Simulation summary

optPBE-vdW gives a (010)-oriented surface of Al3 Cu2 Sr4 (C2/m) (6.0 Å film) (remark: doubtful: it includes the strain energy of another functional's geometry) an E$_{surf}$ of 0.8 J m-2.
PET-OMat-S (machine-learned potential) predicts that a (001)-oriented surface of Co5 Mo1 Pt6 (Immm) (5.7 Å film) has an E$_{surf}$ of 2.2 J m-2.
HSE06 gives the (100) surface of In2Ga2BAs5 (I-4m2) (5.9 Å film) (remark: doubtful: it includes the strain energy of another functional's geometry) an E$_{surf}$ of 0.6 J m-2.
SevenNet-l3i5 (machine-learned potential) gives a (100)-oriented surface of S2 Sn1 Sr1 (Pmn2$_{1}$) (10.4 Å film) an E$_{surf}$ of 0.5 J m-2.